Computed values

## ordered Si₀.₅Sn₀.₅ (Imm2)
r²SCAN results
longest distance from Si to its first shell of neighbours: 2.632 Å